Simulation summary

formula & space group & case & theory & remark & result \\
\hline
Ni$_2$Si & Pnma & free-standing 0.49 nm thick (100) film, 12 atomic layers, both faces Ni-terminated and cut 0.63 Å above the next Ni layer, 300 K, current along [010] & RPBE on rescaled r²SCAN geometries & not checked against measurements & ballistic conductance normalised to width 5.10 G₀/nm; ballistic conductance per unit cross-sectional area 0.785 ×10¹⁵ S/m²; bulk-normalized ballistic conductance per area 1.22; σ/σ$_{bulk}$ (same constant τ) 0.847 \\
(2×1)-reconstructed Ge(100) surface with each dimer atom capped by a single H & - & band of the Ge-H stretch of GeH bonded to three Ge (one mode per cell) at the reacting site before the step Ge-H* + SiMe3(NMe2) → Ge-NMe2* + SiHMe3, 1.3 nm² cell & r²SCAN+rVV10 & not checked against measurements; this method's intensities are noisy on Si and Ge, and weak ones by twofold or more & IR intensity per cell from the dynamic dipole normal to the surface 28 km/mol \\
SiCl4 adsorbed on fluorinated α-Al2O3(0001), with 5.1 terminal F and 5.1 bridging F per nm² & - & coverage 0.73 per nm², intact & HSE06-D3//r²SCAN+rVV10 & not checked against measurements & adsorption energy (negative if bound) -0.42 eV \\
dehydrated a-SiO$_2$ surface carrying free OH groups (1.4 per nm²) alongside strained, exposed Si atoms & - & C atom (bonded to 2 H, C and N; one of 2 alike) of intact adsorbed SiMe3(NEt2), coverage 0.69 per nm² & PBEsol ΔSCF on r²SCAN+rVV10 geometries & not checked against measurements; one small patch, and a learned potential made the glass; the surface is metastable, as it has a lower form & core-level C 1s binding-energy shift (relative to C bonded to 2 H, N and C in gaseous SiMe3(NEt2)) 0.61 eV \\
CH$_2$CHCHCHCHCHCC(a) → CHCHCHCC(a) + CH$_2$CHCH(a) on the copper (111) surface & - & - & r²SCAN+rVV10//rev-vdW-DF2 & the same calculation in rev-vdW-DF2 missed its lab check & activation energy (E$_a$) relative to the adsorbed reactant state 1.51 eV \\
gaseous SnMe3(CF3) & - & name: trimethyl(trifluoromethyl)tin & ωB97M-V//ωB97X-D3(BJ) & - & contribution of carbon 2p atomic orbitals to the molecular orbital that loses an electron on vertical ionization 39 %; contribution of fluorine 2p atomic orbitals to the molecular orbital that loses an electron on vertical ionization 26 %; contribution of tin 5p atomic orbitals to the molecular orbital that loses an electron on vertical ionization 18 %; contribution of carbon 2s atomic orbitals to the molecular orbital that loses an electron on vertical ionization 10 %; contribution of hydrogen 1s atomic orbitals to the molecular orbital that loses an electron on vertical ionization 4 %; root-mean-square radius of the orbital emptied on vertical ionisation 2.0 Å \\
gas-phase dissociative ionization e⁻ + SnMe3Et → SnMe3 + C2H5⁺ + 2 e⁻ & - & - & PBE0-D3(BJ)//ωB97X-D3(BJ) & not checked against measurements & thermochemical threshold E$_{th}$(0 K) 10.84 eV \\
Ru(0001)-(1×1)-H with H in all fcc hollows & - & N atom (in C3H2CoNO4; bonded to H, O and Co, and to Ru of the surface) of reacted Co(CO)3(NO) (turned into C3HCoNO4 (with H from the slab, on H and Ru)), coverage 0.99 per nm² & RPBE ΔSCF on r²SCAN+rVV10 geometries & its lab check passed, but had no case like this; other products may be lower & N 1s BE (vs. E$_F$, one-point calibration to experiment) 399.32 eV \\